tetragonal silver magnesium gallium telluride AgMg$_2$GaTe$_4$(001) surface (I-42m), a half layer of Mg termination above 2 Te; r²SCAN+rVV10; surface energy 0.53 J m-2
tetragonal barium magnesium antimonide BaMg$_2$Sb$_2$(103) surface (I4/mmm), Mg termination above Sb; r²SCAN+rVV10; surface energy 0.53 J m-2
glaserite-type Cs$_3$NaMo$_2$O$_8$(01-11) surface, a half layer of Cs termination above O; r²SCAN; surface energy 0.23 J m-2
La2Rh2In (P4/mbm), (100) surface, ending in half a plane of In over Rh; r²SCAN; surface energy 0.98 J m-2
Cr2C (Pbcn), (010) surface, ending in C over 2 Cr; r²SCAN; surface energy 2.69 J m-2
Na3As-type Li$_3$P(0001) surface, Li termination above LiP; r²SCAN; surface energy 0.52 J m-2
tetragonal CaMg$_4$Sn$_2$ intermetallic (P4$_2$/mnm), (211) face, Mg termination above MgSn; r²SCAN; surface energy 0.67 J m-2
monoclinic C$_2$H$_{10}$CdCl$_4$N$_2$(100) surface (P2$_1$/c), a half layer of Cd termination above Cl; r²SCAN+rVV10; surface energy 0.59 J m-2
Sc3RuC4 (C2/m), (20-1) surface, ending in half a plane of Sc over 2 C, Sc and Ru; r²SCAN; surface energy 2.30 J m-2
Sr6CaSn(BO3)6 (R-3), (31-42) surface, ending in Sr (out of Sr3B3O5) over O, half a plane of O, half a plane of O, Sr2B3O5 (out of Sr3B3O5) and O; r²SCAN; surface energy 1.11 J m-2
triclinic PdNF(101) surface (P-1), F termination above Pd; r²SCAN+rVV10; surface energy 0.53 J m-2
cubic titanium tantalum carbide TiTa$_3$C$_4$(110) surface (Pm-3m), a half layer of Ta$_2$C$_2$ termination above TiTaC$_2$; r²SCAN; surface energy 2.59 J m-2